Computed values

Compound  Space group  Case  Method  Remark  Vacancy–solute binding energy, positive for attraction [eV]
hexagonal tantalum disilicide  P6$_2$22, no. 180  vacancy-mediated migration of Ca, on Si's site, paired with a vacancy of Si  RPBE on r²SCAN geometries  not checked against measurements  1.34
cubic hafnium monocarbide  Fm-3m, no. 225  vacancy-mediated migration of Fe, on C's site, paired with a vacancy of C  PBEsol on r²SCAN geometries  not checked against measurements  0.29
IrO2  P42/mnm  Rh migration by the vacancy mechanism, on Ir's site, paired with a vacancy of Ir  PBEsol on r²SCAN geometries  not checked against measurements  0.01
cubic titanium monocarbide  Fm-3m, no. 225  vacancy-mediated migration of Sn, on C's site, paired with a vacancy of C  PBEsol on r²SCAN geometries  not checked against measurements  0.09